Calculated properties

RPBE//rev-vdW-DF2 gives the reaction MoO2I2* → MoO2I* + I* on Mo(110) precovered with 10.7 O per nm² (1.12 nm² cell) (remark: the layer rearranges into a higher form than its reference, and a lower one may exist; it may split as it lands; the layer has a lower arrangement that the search missed; the barrier may be far too high, as the path may not begin at the reactant's lowest pose; no saddle was found on the path) an energy barrier of the proposed pathway from the adsorbed reactant of 0.40 eV.

rev-vdW-DF2 predicts that the SiH$_2$I* ⟶ SiH$_2$* + I* dissociation on the mixed Ru/Si-terminated (110) facet of RuSi (CsCl type) (remark: this method missed its lab check; no saddle was found on the path) has an energy barrier of the proposed pathway from the adsorbed reactant of 0.05 eV.

r2SCAN+rVV10//rev-vdW-DF2 predicts that the reaction AlH3(N(CH3)3)* → AlH3* + N(CH3)3* on Al-terminated θ-CuAl2(001) precovered with 1.1 dmap per nm² (1.83 nm² cell, dmap: 1-dimethylamino-2-propoxide) (remark: the same calculation in rev-vdW-DF2 missed its lab check on clean surfaces' barriers; the surface itself rearranges; no saddle was found on the path) has an energy barrier of the proposed pathway from the adsorbed reactant of 0.76 eV and a maximum energy along the proposed reaction path, relative to the gas-phase reactant of -1.01 eV.

RPBE//rev-vdW-DF2 predicts that BH$_3$* → BH$_2$* + H* on Ir(111) precovered with 7.8 F/nm² (periodic surface cell of 1.03 square nanometres) (remark: no saddle was found on the path) has an energy barrier of the proposed pathway from the adsorbed reactant of 0.28 eV and a proposed-path peak energy vs. separately adsorbed products of 0.08 eV.

r2SCAN+rVV10//rev-vdW-DF2 predicts that the reaction Al(C2H5)(Cp)* → Al(C2H5)* + (Cp)* on Al-terminated γ-TiAl(110) (remark: the same calculation in rev-vdW-DF2 missed its lab check; no saddle was found on the path; the slab's lower magnetic state isn't used) has an energy barrier of the proposed pathway from the adsorbed reactant of 0.16 eV.

optB88-vdW//rev-vdW-DF2 predicts that the reaction Ru(CH3NC(CH2)NCH3)(Me-amd)* → Ru(Me-amd)* + CH3NC(CH2)NCH3* on Ru(10-11) (Me-amd: N,N'-dimethylacetamidinate) (remark: the same calculation in rev-vdW-DF2 missed its lab check; no saddle was found on the path) has an energy barrier of the proposed pathway from the adsorbed reactant of 1.89 eV.

r2SCAN+rVV10//rev-vdW-DF2 gives the reaction Al(CH3CH(CH2)CH3)Cl* → AlCl* + CH3CH(CH2)CH3* on Al-terminated Al3Ta(110) (remark: the same calculation in rev-vdW-DF2 missed its lab check; no saddle, and the path may rise further; the top lies below the separated reactants or products) an energy barrier of the proposed pathway from the adsorbed reactant of 0.66 eV.

rev-vdW-DF2 gives the Ti(NH)F*-to-Ti(HF)N* step over the N/Ti-terminated TiN(100) facet (remark: this method missed its lab check; probably too high; no saddle, and the path may rise further; a reactant or product has no intact minimum) an energy barrier of the proposed pathway from the adsorbed reactant of 2.77 eV.

optB88-vdW//rev-vdW-DF2 gives the reaction MoH2(Cp)* → MoH2* + (Cp)* on Mo/N-terminated β-Mo2N(001) (remark: the same calculation in rev-vdW-DF2 missed its lab check; no saddle, and the path may rise further) an energy barrier of the proposed pathway from the adsorbed reactant of 1.24 eV.

r2SCAN+rVV10//rev-vdW-DF2 gives the dissociation of MoO$_2$Br* into MoOBr* and O* on Si-terminated hexagonal MoSi$_2$(10$\bar{1}$1) (remark: the same calculation in rev-vdW-DF2 missed its lab check; no saddle, as the path falls straight to the products) an energy barrier of the proposed pathway from the adsorbed reactant of 0.95 eV.

RPBE//rev-vdW-DF2 gives SiHCl* → SiH* + Cl* on Rh(211) (remark: no saddle, as the path falls straight to the products) an energy barrier of the proposed pathway from the adsorbed reactant of 0.04 eV.

RPBE//rev-vdW-DF2 gives the reaction CH3N(C)CH2CH2N(CH)CH3* → CH3N(C)CH2CH2N(C)CH3* + H* on Al/Co-terminated CoAl(110) (remark: no saddle was found on the path; the top lies below the separated reactants or products) an energy barrier of the proposed pathway from the adsorbed reactant of -0.08 eV.

rev-vdW-DF2 gives the elementary reaction SiH* → H* + Si* on the Si-terminated (011) surface of IrSi in the b < a < c axis setting (remark: this method missed its lab check; no saddle, as the path falls straight to the products) an energy barrier of the proposed pathway from the adsorbed reactant of 0.27 eV.

rev-vdW-DF2 predicts that the reaction Al(N(CH3)2)(EtCp)* → Al(N(CH3)2)* + (EtCp)* on Al/Ni-terminated NiAl(110) (remark: this method missed its lab check; no saddle, as the path falls straight to the products) has an energy barrier of the proposed pathway from the adsorbed reactant of 1.10 eV.

rev-vdW-DF2 gives Al(CH$_3$)$_3$(a) → Al(CH$_3$)$_2$(a) + CH$_3$(a), IrAl(110), Al/Ir termination (remark: this method missed its lab check; a bond is so stretched that an adsorbate may be little more than its pieces; the path may not begin at the reactant's pose; no saddle was found on the path) an energy barrier of the proposed pathway from the adsorbed reactant of 0.00 eV.

optB88-vdW//rev-vdW-DF2 predicts that SiHF$_3$* → SiF$_3$* + H* on W(110) (remark: the same calculation in rev-vdW-DF2 missed its lab check; it probably has a faster way to split; no saddle was found on the path) has an energy barrier of the proposed pathway from the adsorbed reactant of 0.05 eV and a maximum energy along the proposed reaction path, relative to the gas-phase reactant of -0.23 eV.